r²SCAN gives vacancy-mediated migration of Rh in Al [Fm$\bar{3}$m] (substitutional on the Al site, paired with V_Al) a local magnetic moment on Rh in the most stable configuration of 0 Bohr magnetons, a ground-state relaxation volume of -11.3 Å³ and a closest Rh-Al contact in the lowest-energy structure of 2.65 Å.
LAK on r2SCAN geometries predicts that an In atom (bonded to 5 O; to 6 O without the defect; 2.62 Å from the defect) at an O vacancy (charge 0; the missing O was bonded to 3 In; nearest metals In at 1.9 Å, In at 2.0 Å, In at 2.6 Å, Ga at 2.7 Å and Ga at 3.2 Å) in amorphous In-Ga-Zn oxide (In:Ga:Zn = 2:1:3) (remark: such values missed their lab check, which had only other elements; a learned potential made the glass) has a ¹¹⁵In NMR quadrupolar coupling parameter C_Q of 260 MHz.
RPBE//rev-vdW-DF2 predicts that the reaction Al(C2H5)2(Cp)* → Al(C2H5)(Cp)* + C2H5* on Al/Cu-terminated θ-CuAl2(101) has a forward barrier E$_{a}$,fwd, referenced to the adsorbed reactant of 0.51 eV and a transition-state level on the energy profile, with the gas-phase reactant as zero of 0.57 eV.
r²SCAN predicts that N on S's site in 2H-WS2 [P63/mmc] (2H polytype, at the measured lattice, charge -1, C3v symmetry, local vibrational mode: the highest of 3) has a harmonic frequency of 602 cm-1 and a harmonic wavenumber after ¹⁴N → ¹⁵N isotopic substitution at the defect N atom of 584 cm-1.
r²SCAN predicts that interstitial Ir in Nb4N3 [I4/mmm] has an Ir Bader charge of -1.41 e, an atomic magnetic moment of iridium of 0 Bohr magnetons, an Ω$_{rel}$ of 17.5 Å³ and a closest Ir-Nb contact of 2.34 Å.
ωB97M-V/SMD//B3LYP-D4 gives the aqueous cleavage of the Si-H bond of SiH(NH2)2-H (a cluster model of hydrogen-rich nitride or polysilazane) by F⁻ (microsolvated by 3 extra waters, 1 mol/L etchant, associative route) (remark: this method missed its lab check) a relative Gibbs energy of IM3 at 25 °C (bond broken, new group bound to the center, separated reactants = 0) of 29.2 kJ mol⁻¹, a relative Gibbs free energy of transition state 4 at 25 °C (Si–N bond cleavage and H transfer, separated reactants = 0) of 37.6 kJ mol⁻¹ and a relative free energy of the product complex (PC) at 25 °C, with the sum of the isolated reactants set to zero of -48.7 kJ mol⁻¹.
rev-vdW-DF2 predicts that the band of the skeletal bend at C bonded to O and W (mixed with the skeletal bend at C bonded to O, two Ru and W; skeletal bend at W bonded to five C and four Ru; the lower in wavenumber of 2 such; 2 modes per cell) at the reacting site before the step W(CO)5* → W(CO)4* + CO* (earlier: W(CO)6 dissociates at its bond to CO) on pristine Ru(0001) (A$_{cell}$ = 1.0 nm²) (remark: not checked against measurements) has an IR intensity per cell with the field normal to the surface of 1.9 km/mol.
ωB97M-V/C-PCM//B3LYP-D4 predicts that the aqueous cleavage of the Si-N bond of Si(OH)3-NH2 (a cluster model of silicon nitride) by HF (2 further explicit waters, etchant at 1 mol/L, associative path) (remark: this method missed its lab check; the change with temperature is unreliable; ωB97M-V's Si-N barriers are far below those from measured etch rates) has a log10 of the Eyring rate constant per bond (s⁻¹) at 80 °C and 1 M etchant of 8.1.